First-principles data

Ti4Mn3Pd (space group P4/mmm, No. 123) by PBEsol -> density of states within about 0.4 eV of the Fermi level 0.790 states/eV per atom, spin polarisation near the Fermi level -16.92 %, largest spin moment on one atom 0.371 μB
CsRb3Na2As2 (space group P3m1, No. 156) by PBEsol (remark: doubtful: the gap is so narrow that the bands may be inverted) -> hole mass (harmonic mean over directions) 0.889 m_e
In6NAs5 (space group Cm, No. 8) by PBEsol -> calculated gap between filled and empty levels 0.019 eV
BaLaNO (space group R3m), (11-20) surface, 9.4 Å film by TM -> ionization potential 2.18 eV